Q: What does vdW-DF-C09 give for O-site H in osmium(IV) oxide [P4$_{2}$/mnm, No. 136] (1 out of 16) (remark: doubtful: it includes the strain energy of another functional's geometry)?
A: The substitution energy is 3.5 eV.

Task: estimate the rVV10 result for Te-site Cl in ordered HfSSe$_{0.5}$Te$_{0.5}$ [P3m1, No. 156] (1 out of 4).
Answer: electronic DOS in a window of about ±0.4 eV centered on the Fermi energy 0.301 states/eV per atom

Task: estimate the MACE-MPA-0 (machine-learned potential) result for ordered Si$_{0.5}$Ge$_{0.5}$O$_{2}$ [C222$_{1}$, No. 20].
Answer: maximum zone-centre vibrational frequency of the computational cell 1064 1/cm and ΔE$_{mix}$ vs. P43212 SiO$_{2}$ and P43212 GeO$_{2}$ 11.89 meV per atom

Task: estimate the DFT (PBEsol) result for a sheet of CrCl3.
Answer: CBM depth below vacuum 4.7 eV

Task: estimate the rev-vdW-DF2 result for Ga2ScAl3B2N8 [Cm] (remark: doubtful).
Answer: harmonic mean of the directional hole effective masses 1.119 mₑ

Q: What does r2SCAN meta-GGA give for the (110) surface of B2 WMo [Pm-3m] (13.3 Å film)?
A: The ⟨d$_{NN}$⟩ is 2.686 Å, the slab thickness d between the centres of the outermost atoms is 11.05 Å and the minimum nearest-neighbour distance is 2.647 Å.

Task: estimate the r2SCAN meta-GGA result for a sheet of 3R-MoSSe [R3m] (1 layer) (remark: doubtful).
Answer: valence band maximum below the vacuum level 6.2 eV

Q: What does DFT-LDA give for a two-dimensional structure of B$_{2}$CS (remark: doubtful)?
A: The CBM depth below vacuum is 3.4 eV.

Task: estimate the DFT (PBEsol) result for B2 CoFe (remark: doubtful).
Answer: ⟨v$_{F}$⟩ 3.423 10⁵ m/s

Task: estimate the DFT (PBE) result for a (001) film of CaBr2 (about 11 Å thick).
Answer: a 9.712 Å, b-axis lattice constant 9.712 Å, ⟨d$_{NN}$⟩ 2.838 Å and out-of-plane distance between the outermost atoms 8.928 Å

Task: estimate the RPBE result for Na2K2H3Cl [I4/mmm].
Answer: calculated energy gap 2.8 eV

Q: What does MACE-MPA-0 (machine-learned potential) give for AlO$_{6}$Sc$_{3}$ [R3, No. 146]?
A: The atomic volume is 11 Å^3/atom.